Calculated properties

## In2AlGa3Se6 [P-1, No. 2], P-1 order with 40% unlike pairs
rev-vdW-DF2 results
E_form: -0.54 eV per atom

## TiRh2Al5 [Cm, No. 8]
HSE results
E_form: -0.65 eV per atom